First-principles data

r2SCAN gives cubic Ag₂O [Pn3̄m] (at a pressure of 12 GPa) a computed smallest direct gap of 0.431 eV. When Ag2O (Pn-3m) at ambient pressure is measured, the band gap is 1.2 eV (300 K).

r2SCAN gives Tl [P6₃/mmc] a density of states within about 0.2 eV of the Fermi level of 0.412 states/eV per atom and a mean Fermi velocity of 11.34 10⁵ m/s.